First-principles data

[PBE0@PBE] cubic double perovskite Ba2CaMoO6, pressure: 3 GPa: theoretical band gap = 4.7 eV
[PBE0@PBE] ilmenite-type magnesium metastannate: theoretical band gap = 5.1 eV [experimental value: MgSnO3 (phase not stated): optical gap 3.38 eV (film, direct allowed, spray-deposited from 1:1 Mg:Sn solution, annealed at 500 C, Tauc plot)]
[LDA] GeSiO4 in No. 65: density = 5.401 g/cm³, mean distance to the nearest neighbour = 1.797 Å, lattice constant a = 6.014 Å, lattice constant b = 6.075 Å, lattice constant c = 2.773 Å, mean distance from the Ge site to its 6 nearest neighbours = 1.867 Å
[HSE06@PBE] YInN2 in P4/nmm: theoretical band gap = 1.7 eV
[rev-vdW-DF2] In2SeS in No. 62: volume = 29 Å³ per atom
[r²SCAN] B1 rubidium bromide, under biaxial strain of +3% in the (110) plane, other dimensions fixed: hole mass (harmonic mean over directions) = 1.811 m_e
[r2SCAN+D3(BJ)] In3GaSe4 in No. 156, under biaxial strain of +2% in the (10-10) plane, other dimensions fixed: theoretical band gap = 0.6 eV
[GGA-PBEsol] Zn2GeSiN4 in Pc, +2.25% biaxial strain in the (001) plane (remark: doubtful): energy relative to the unstrained cell = 12.70 meV/atom
[GGA-PBEsol] Si8CGe7 in C2: formation energy = 0.1 eV per atom
[r²SCAN] Co3TlO4 in No. 87: largest spin moment on one atom = 2.500 μB
[rev-vdW-DF2] WMoS2Se2 in No. 6, under biaxial strain of +1.5% in the (001) plane: volume = 20 Å³ per atom
[LDA] HfZr3Se8 in No. 164, under biaxial strain of +1% in the (0001) plane: volume = 24 Å³ per atom